Calculated properties

4H-SiC (P6$_{3}$mc), aluminum substitutional on silicon complexed with an interstitial fluorine atom, 4H polytype, charge -1, spin 1/2, on the hexagonal site of Si, about C1 symmetry, nucleus: C with 3 Si at 1.85 to 1.87 Å and 1 Al at 1.94 Å, 3.4 Å from the atom with the most spin by r2SCAN on HSE06 geometries (remark: this charge is never the stable one) => net spin on the atom (in its Voronoi cell) 0.036 electrons
HfO2 (Pca21), N on O's site next to Sr on Hf's site, charge 0, spin 1/2, on the O site with 3 Hf at a mean 2.10 Å, about C1 symmetry, nucleus: Hf with 7 O at 2.02 to 2.34 Å, 2.97 Å from the atom with the most spin by PBEsol on HSE06 geometries (remark: the electron may be partly the host's own) => net spin on the atom (in its Voronoi cell) 0.011 electrons
diamond cubic Si (Fd-3m), Ge on Si's site next to S on Si's site, charge +1, spin 1/2, about C3v symmetry, nucleus: Si with 3 Si at 2.35 Å and 1 Ge at 2.36 Å, 2.36 Å from the atom with the most spin, mean of 3 alike by r2SCAN on HSE06 geometries => net spin on the atom (in its Voronoi cell) 0.017 electrons